Simulation summary

| formula | symmetry | case | method | result |
|---|---|---|---|---|
| AlN | Fm-3m | +2.4% biaxial strain in the (001) plane | PBEsol | elastic strain energy 13.29 meV atom⁻¹; average of the two in-plane principal stresses (tension taken as positive) 10.29 GPa |
| monoclinic InTaO4 | - | +0.5% biaxial strain in the (001) plane | vdW-DF3-opt1 | elastic strain energy 0.397 meV atom⁻¹; average of the two in-plane principal stresses (tension taken as positive) 1.418 GPa |
| AcCuTeO6 | P312 | +2.4% shear strain between [11-20] and [0001] | MACE-MPA-0 (machine-learned potential) | elastic strain energy 1.217 meV atom⁻¹; shearing stress 1.147 GPa |
| CdZnSeTe | Pmm2 | +2% biaxial strain in the (001) plane | SOGGA | elastic strain energy 3.278 meV atom⁻¹; average of the two in-plane principal stresses (tension taken as positive) 1.010 GPa |
| LaPbSbO6 | P312 | +1% biaxial strain in the (11-20) plane | PET-MAD-S 1.6 (machine-learned potential) | elastic strain energy 1.569 meV atom⁻¹; average of the two in-plane principal stresses (tension taken as positive) 1.655 GPa |
| YGaAl3N5 | Imm2 | +1.5% biaxial strain in the (100) plane, other dimensions held | SevenNet-l3i5 (machine-learned potential) | elastic strain energy 6.940 meV atom⁻¹; average of the two in-plane principal stresses (tension taken as positive) 5.907 GPa |
| SnGe2Si5 | P-42m | -1% uniaxial strain along [001] | SG4 | elastic strain energy 0.693 meV atom⁻¹; tension-positive uniaxial stress -0.946 GPa |
| InAlAsSb | Pmm2 | -1.2% uniaxial strain along [010] | BEEF-vdW | elastic strain energy 0.970 meV atom⁻¹; tension-positive uniaxial stress -0.844 GPa |
| B3 MgSe | - | -2.25% biaxial strain in the (110) plane | SCAN | elastic strain energy 7.114 meV atom⁻¹; average of the two in-plane principal stresses (tension taken as positive) -1.860 GPa |
| Zr4P2Se3S | Pm | -2.25% uniaxial strain along [100] | rVV10 | elastic strain energy 4.587 meV atom⁻¹; tension-positive uniaxial stress -2.920 GPa |
| ceria (CeO2) | Fm-3m | -4.5% biaxial strain in the (110) plane | revTPSS | elastic strain energy 54.44 meV atom⁻¹; average of the two in-plane principal stresses (tension taken as positive) -14.74 GPa |
| In4GaP2Sb3 | R3m | +2.4% biaxial strain in the (0001) plane | HSE06 | elastic strain energy 11.66 meV atom⁻¹; average of the two in-plane principal stresses (tension taken as positive) 2.496 GPa |